r2SCAN predicts that Al2Co7Ni (P3m1) (at 20 GPa) has a density of states within about 0.2 eV of the Fermi level of 0.781 states/eV per atom, a spin polarisation near the Fermi level of -56.83 % and a largest spin moment on one atom of 1.854 μB.